{"compound": "Ca2CuIrO6", "space_group": "C2/m", "method": "r2SCAN", "calculated band gap [eV]": 0.21}